Simulation summary

- wurtzite-derived Mg2SbN3 (Cmc2_1, no. 36): G₀W₀@r²SCAN (with r²SCAN's spin-orbit coupling added) computed lowest direct G₀W₀ quasiparticle gap including SOC 3.09 eV, computed difference between the direct and fundamental band gaps (G0W0+SOC) 0.00 eV
- In4SnTe7 (Pc, no. 7): G₀W₀@r²SCAN (with r²SCAN's spin-orbit coupling added) computed lowest direct G₀W₀ quasiparticle gap including SOC 1.86 eV, computed difference between the direct and fundamental band gaps (G0W0+SOC) 0.00 eV
- CsZnScTe3 (Cmcm, no. 63): G₀W₀@r²SCAN (with r²SCAN's spin-orbit coupling added) computed lowest direct G₀W₀ quasiparticle gap including SOC 2.04 eV, computed difference between the direct and fundamental band gaps (G0W0+SOC) 0.00 eV
- delafossite LuAgO2: G₀W₀@r²SCAN (with r²SCAN's spin-orbit coupling added) computed lowest direct G₀W₀ quasiparticle gap including SOC 4.62 eV, computed difference between the direct and fundamental band gaps (G0W0+SOC) 0.69 eV
- CdZnTeS (R3m, no. 160): G₀W₀@r²SCAN (with r²SCAN's spin-orbit coupling added) computed lowest direct G₀W₀ quasiparticle gap including SOC 1.57 eV, computed difference between the direct and fundamental band gaps (G0W0+SOC) 0.00 eV
- Sn6SiO8 (P6_3mc, no. 186): G₀W₀@r²SCAN (with r²SCAN's spin-orbit coupling added) computed lowest direct G₀W₀ quasiparticle gap including SOC 3.23 eV, computed difference between the direct and fundamental band gaps (G0W0+SOC) 0.04 eV
- Mg2Ta2O7 (C2/m, no. 12): G₀W₀@r²SCAN (with r²SCAN's spin-orbit coupling added) computed lowest direct G₀W₀ quasiparticle gap including SOC 6.77 eV, computed difference between the direct and fundamental band gaps (G0W0+SOC) 0.20 eV
- spinel Sn3N4 (Fd-3m, no. 227): G₀W₀@r²SCAN (with r²SCAN's spin-orbit coupling added) computed lowest direct G₀W₀ quasiparticle gap including SOC 1.58 eV, computed difference between the direct and fundamental band gaps (G0W0+SOC) 0.00 eV
- Ag2CdSiTe2Se2 (C2, no. 5): G₀W₀@r²SCAN (with r²SCAN's spin-orbit coupling added) computed lowest direct G₀W₀ quasiparticle gap including SOC 1.59 eV, computed difference between the direct and fundamental band gaps (G0W0+SOC) 0.00 eV
- Mg2V2O7 (C2/c, no. 15): G₀W₀@r²SCAN computed lowest direct G₀W₀ quasiparticle gap including SOC 6.01 eV, computed difference between the direct and fundamental band gaps (G0W0+SOC) 0.15 eV
- InSbTe (Pnma): G₀W₀@r²SCAN (with r²SCAN's spin-orbit coupling added) computed lowest direct G₀W₀ quasiparticle gap including SOC 1.06 eV, computed difference between the direct and fundamental band gaps (G0W0+SOC) 0.00 eV
- CaMoN3 (C2/m, no. 12): G₀W₀@r²SCAN (with r²SCAN's spin-orbit coupling added) computed lowest direct G₀W₀ quasiparticle gap including SOC 1.72 eV, computed difference between the direct and fundamental band gaps (G0W0+SOC) 0.00 eV